A substitutional platinum impurity at the silicon site in low cristobalite (SiO2) (1 in 8) was studied in rVV10, where its net spin moment of the cell equals 2 μB and its largest spin moment on one atom equals 0.917 μB.

Within HSE, a (110) film of Ti5Ru3 (about 9 Å thick, with Mn for the outermost Ru) is found to have a density of states within about 0.2 eV of the Fermi level of 0.550 states/eV per atom.